First-principles data

Formula; Space group; Case; Functional; H − H(P42/nmc) [meV per atom]
HfO2 (hafnium(IV) oxide); Pbca; at 8 GPa; MACE-MPA-0 (machine-learned potential); -12.28